Simulation summary

PBEsol, with HSE06's band energies run on TmMgAgAs2 in P3m1, carriers: holes finished: acoustic-phonon contribution to the hole resistivity, to the nearest 5% = 5 %, hole density-of-states effective mass (HSE06 bands) = 0.58 m₀
Boltzmann equation in PET-MAD, on a structure that the potential relaxed and DFT didn't run on aragonite CaCO3 in Pnma, temperature: 300 finished: relative coherence contribution to the lattice thermal conductivity at room temperature (BTE, machine-learned potential) = 25.00 %, 4-phonon scattering normalised by total scattering for heat-transporting modes at room temperature (phonon Boltzmann equation, MLFF) = 24.0 %, MFP below which phonons contribute 50% of κ_lat at room temperature (ML potential, BTE) = 4.6 nm, phonon thermal conductivity along a at room temperature from the BTE with MLIP force constants = 2.05 W m-1 K-1, lattice thermal conductivity κb at room temperature from BTE calculations with an ML potential = 2.19 W m-1 K-1, lattice thermal conductivity κL in the c direction at room temperature from the phonon BTE with a machine learning interatomic potential = 1.91 W m-1 K-1 [experiment: thermal conductivity = 2.23 W/(m K) (aragonite)]
r²SCAN run on β-V2N in P-31m, (10-10) surface finished: electron work function = 3.37 eV
r²SCAN run on Tl2GaGe2Si2BO12(211) slab in I-4 (remark: perhaps lowered by a distortion) finished: surface energy γ = 1.06 J m-2
r²SCAN run on NiSi2 in Fm-3m finished: shear modulus = 58 GPa, Young's modulus = 156 GPa
r²SCAN run on LuSc6Se8 in Fm-3m finished: bulk modulus K = 76 GPa
r²SCAN run on BeB2O4 in I-42d finished: density ρ = 3.42 g/cm³, cohesive energy per atom = 6.52 eV per atom
r2SCAN+rVV10 run on GaAlSi2As2 in P63mc, (10-10) surface finished: surface energy γ = 1.18 J m-2
r²SCAN run on SrLa3Te4 in Pm-3m finished: ratio of the two largest principal plasma energies (smaller/larger) = 1, solar absorptance of a flat surface = 60 %, luminous transmittance in daylight (200 nm film) = 9 %, plasmonic quality factor −ε1/ε2 at 555 nm = 0.00, reflectance R at λ = 555 nm = 8 %, difference in %R between polarizations (λ = 555 nm) = 0 points
r²SCAN run on SrMg3GeN4 in P42/m finished: magnetization M = 0.00 Bohr magnetons per atom
r2SCAN+U, Reuss's bound at 300 K run on ordered Ba0.5Sr0.5ThV2O6 in Pm finished: r2SCAN+U Reuss bulk modulus BR at room temperature = 162.3 GPa
PBEsol run on LuPd2Cu2 in Cmmm finished: magnetization M = 0.00 Bohr magnetons per atom